{"compound": "Pt3Sn4", "space_group": "C2/m, no. 12", "method": "HSE06", "density of states within about 0.4 eV of the Fermi level [states/eV per atom]": 0.280}
{"compound": "AgSe", "space_group": "C2/m, no. 12", "method": "vdW-DF3-opt2", "density of states within about 0.4 eV of the Fermi level [states/eV per atom]": 0.431}
{"compound": "Ge5C", "space_group": "P21, no. 4", "system": "uniaxial ε_[010] = +4.5%, ε_⊥ = 0", "method": "HSE06", "remark": "doubtful: it relaxed to a cell whose proportions differ from the given one's by over 8%", "density of states within about 0.4 eV of the Fermi level [states/eV per atom]": 0.104, "energy relative to the unstrained cell [meV/atom]": 9.688, "uniaxial stress, positive in tension [GPa]": 3.901}
{"compound": "MgNi2Al", "space_group": "P4/mmm, no. 123", "method": "HSE06", "density of states within about 0.4 eV of the Fermi level [states/eV per atom]": 0.367}